DFT results

MoCo5 (space group Cmmm) (on the lattice of FeCo5) was studied in HSE, where its DOS near EF (about ±0.2 eV) equals 0.411 states/eV per atom, its degree of spin polarisation around EF equals 0.49 % and its highest spin magnetic moment among all atomic sites equals 2.102 μ_B. Within LAK, As1 Ba1 Na6 (space group R-3m) (constrained to the BaNa6Sb lattice) is found to have a DOS near EF (about ±0.2 eV) of 0.426 states/eV per atom.